DFT results

a constant relaxation time in r²SCAN with spin-orbit coupling run on chalcopyrite SnZnP2, temperature: 300, doping: 18 finished: Seebeck coefficient at 300 K and an electron concentration of 10¹⁸ cm⁻³ in the constant relaxation time approximation = -236 μV/K, thermoelectric power from the band structure alone at a hole density of 10¹⁸ cm⁻³ and 300 K = 512 μV/K
a constant relaxation time in r²SCAN with spin-orbit coupling run on monoclinic AgCuNa4Sb2 (No. 12), temperature: 300, doping: 18 finished: Seebeck coefficient at 300 K and an electron concentration of 10¹⁸ cm⁻³ in the constant relaxation time approximation = -376 μV/K, thermoelectric power from the band structure alone at a hole density of 10¹⁸ cm⁻³ and 300 K = 437 μV/K
a constant relaxation time in r²SCAN run on SbAsTe3 (P-3m1), temperature: 300, doping: 18 finished: Seebeck coefficient at 300 K and an electron concentration of 10¹⁸ cm⁻³ in the constant relaxation time approximation = -478 μV/K, thermoelectric power from the band structure alone at a hole density of 10¹⁸ cm⁻³ and 300 K = 470 μV/K